| formula | space group | system | theory | net spin within the atom's Voronoi cell [electrons] |
|---|---|---|---|---|
| monoclinic HfO2 | P21/c | C on O's site, charge +1, spin 1/2, on the O site with 3 Hf at a mean 2.08 Å, about C1 symmetry, nucleus: Hf with 7 O at 2.05 to 2.24 Å, 3.03 Å from the atom with the most spin | PBEsol on HSE06 geometries | 0.012 |